Calculated properties

Task: estimate the PBEsol result for zinc-blende BeSe (F-43m).
Answer: calculated widest gap near the Fermi level 2.460 eV and calculated gap between filled and empty levels 2.460 eV
Measurements on it find a band gap of 4.0 eV.

Q: What does rev-vdW-DF2 give for a sheet of SnZnSe2 (R3m) (1 layer)?
A: The calculated smallest direct gap is 1.342 eV.

Q: What does PBE+D3 give for a 2D sheet of hexagonal Ga$_{2}$SeS (P6$_{3}$mc, #186) (2L) (remark: doubtful)?
A: The ionization potential is 5.2 eV.

Task: estimate the LDA result for the (110) surface of FeNiB (Fmmm) (7.1 Å film).
Answer: work function 4.9 eV

Q: What does SevenNet-l3i5+D3(BJ) (machine-learned potential) give for tetragonal LiCuBr$_{2}$ (P-4m2, #115)?
A: The volume is 22 Å³ per atom.

Q: What does PBEsol give for the (100) tetragonal LaFeGe$_{3}$ surface (I4mm, #107) (slab thickness = 4.3 Å)?
A: The net magnetic moment is 0.5 μB per atom.

Q: What does r2SCAN+D3(BJ) give for rhombohedral Cs$_{4}$NaLiGa$_{2}$Cl$_{12}$ (R3m, #160) (remark: doubtful: it includes the strain energy of another functional's geometry)?
A: The energy of mixing from Cs2LiGaCl6 and Cs2NaGaCl6 in the R-3m structure is 0.444 meV/atom.

Task: estimate the EAM (force field) result for the (100) orthorhombic WMo$_{2}$ surface (Fmmm, #69) (slab thickness = 4.7 Å).
Answer: surface energy 2.7 J/m²

Task: estimate the HSE06@PBE result for the (11-20) surface of CuPt-ordered AlGaAs2 (R3m) (4.0 Å film).
Answer: ionization potential 5.8 eV

Task: estimate the r2SCAN+D3(BJ)-ATM result for Hf2Ti3N5 (I4/mmm).
Answer: density of states within about 0.4 eV of the Fermi level 0.384 states/eV per atom

Q: What does LAK give for rhombohedral ScInAlGaO$_{6}$ (R3, #146)?
A: The formation energy is -2.8 eV per atom.

Q: What does PBE give for tetragonal TiCo (P4/mmm, #123)?
A: The net magnetic moment is 0.4 μB per atom.

Q: What does HSE06 give for the (001) diamond cubic silicon surface (Fd-3m, #227) (5.4 Å layer with hydrogen surface passivation)?
A: The calculated smallest direct gap is 2.781 eV.
Measurements on bulk Si (Fd-3m) find a smallest direct gap of 3.5 eV (single crystal, approximate).

Task: estimate the PBE result for the (010) monoclinic Ga$_{2}$GeSiO$_{7}$ surface (Cm, #8) (slab thickness = 4.1 Å).
Answer: electron affinity 4.4 eV

Q: What does PBEsol give for the (11-20) surface of CdSiCS (P3m1) (6.7 Å film)?
A: The ionization potential is 4.9 eV.

Q: What does HSE06@PBE give for a 2D sheet of monoclinic Cd$_{2}$ZnCl$_{6}$ (C2/m, #12) (2L)?
A: The calculated smallest direct gap is 5.201 eV.

Task: estimate the PBE+D3 result for trigonal SrCdZnAs$_{2}$ (P3m1, #156).
Answer: calculated gap between filled and empty levels 0.164 eV

Q: What does PBEsol give for the (100) orthorhombic Ga$_{3}$Al$_{2}$Sb$_{5}$ surface (Imm2, #44) (slab thickness = 8.7 Å)?
A: The mean distance to the nearest neighbour is 2.647 Å, the distance between the film's outermost nuclei is 7.166 Å and the shortest distance between two atoms is 2.628 Å.

Task: estimate the PET-OMat-S (machine-learned potential) result for orthorhombic Sr$_{2}$Ca$_{2}$InBi (Pmm2, #25).
Answer: energy of mixing from Ca4InBi and Sr4InBi in the P4mm structure 1.791 meV/atom

Task: estimate the MACE-MPA-0 (machine-learned potential) result for orthorhombic MgGe$_{2}$ZnO$_{4}$ (Cmmm, #65).
Answer: highest zone-centre vibration of the computed cell 423.7 cm⁻¹

Q: What does PBEsol give for orthorhombic Co$_{2}$Ni$_{2}$As$_{3}$P (Pmm2, #25)?
A: The volume is 13 Å³ per atom.

Q: What does MACE-MPA-0 (machine-learned potential) give for substitutional Zr on the Ti site in tetragonal TiCuAl$_{4}$ (P4/nmm, #129) (on 1 of 4 sublattice sites)?
A: The substitution energy is -0.3 eV.

Task: estimate the PBEsol result for Mg3ZnSe4 (Pm-3m).
Answer: density 4.771 g/cm³, mean distance to the nearest neighbour 2.704 Å, lattice constant a 5.407 Å and mean distance from Se to its 6 nearest neighbours 2.704 Å

Task: estimate the PBEsol+D3(BJ) result for substitutional Ga on the In site in rhombohedral ZnInAlS$_{4}$ (R3m, #160) (on 1 of 4 sublattice sites) (remark: doubtful: it includes the strain energy of another functional's geometry).
Answer: substitution energy 0.2 eV